Calculated properties

Formula  Symmetry  Functional  Mean atomic volume [Å3/atom]
Al2LaBaO6  P4/mmm, No. 123  r2SCAN  11.4